Simulation summary

monoclinic Hg₃HfSe₂Cl₆ (P2₁/c, No. 14); r2SCAN+rVV10; b-axis electron effective mass: 0.83 m_0; electron effective mass along a direction 2° from [001]: 0.91 m_0; effective mass of electrons at an angle of 2° to the normal of the (100) plane: 1.2 m_0
KWF5 (C2/c); r2SCAN+U; electron effective mass along the a axis: 31 m_0; b-axis electron effective mass: 36 m_0